Computed values

Y2CoVN4 in Pmmm; DFT (r2SCAN); formation enthalpy -1.2 eV/atom
(10-12) PaOs3B surface in P6_3/mmc; DFT (r2SCAN); surface formation energy 2.5 J/m²
SrSn2 in R-3m; DFT-PBEsol; calculated electronic band gap 0.0 eV
ScSbSe2 in P21/m; r2SCAN+rVV10; crystallographic density Dx 4.88 g cm⁻³; E_compound − E_competing phases 59 meV atom⁻¹; E_coh 4.34 eV/atom